Formula	Symmetry	Case	Method	Remark	Surface energy [J/m²]
hcp Hf	-	(10-10) surface plane, 13.7 Å thick film	DFT (r2SCAN)	doubtful: it includes the strain energy of another functional's geometry	2.1
orthorhombic BaS2	Cmcm	(001) surface plane, 9.0 Å thick film	PBE+D3(BJ)	-	0.5
monoclinic Al3N4Y	Cm	(010) surface plane, 4.9 Å thick film	PET-OMAD-S (machine-learned potential)	-	1.5
1T-NiTe2	P-3m1	(11-20) surface plane, 9.6 Å thick film	DFT (LDA)	doubtful: it includes the strain energy of another functional's geometry	0.8